Q: What does r2SCAN-L give for MoP (P63/mmc)?
A: The enthalpy of formation is -0.6 eV/atom.

Q: What does HISS give for MnP-type palladium monogermanide (Pnma)?
A: The N(E) within ~0.4 eV of E_F is 0.201 states/eV per atom.

Task: estimate the WC result for rhombohedral Zr3Ta3Al2 (R32) (remark: doubtful: it includes the strain energy of another functional's geometry).
Answer: enthalpy of formation -0.1 eV/atom

Q: What does BEEF-vdW give for LaSc3As4 (Cmmm) (remark: doubtful: it includes the strain energy of another functional's geometry)?
A: The enthalpy of formation is -1.3 eV/atom.

Q: What does LDA give for orthorhombic Sr2CdSi (Amm2) (remark: doubtful: it includes the strain energy of another functional's geometry)?
A: The enthalpy of formation is -0.3 eV/atom.

Q: What does rev-vdW-DF2 give for rhombohedral TiSeS (R-3m) (4/4 SL)?
A: The N(E) within ~0.4 eV of E_F is 0.328 states/eV per atom.

Task: estimate the PBEsol result for tetragonal AlGaTe2 (P4/nmm) (4/4 SL).
Answer: enthalpy of formation -0.2 eV/atom

Q: What does MACE-MPA-0 (machine-learned potential) give for orthorhombic BaEuZn4Si3Ge (Amm2) (1/1 SL)?
A: The Debye temperature from elastic wave velocities is 302.4 K.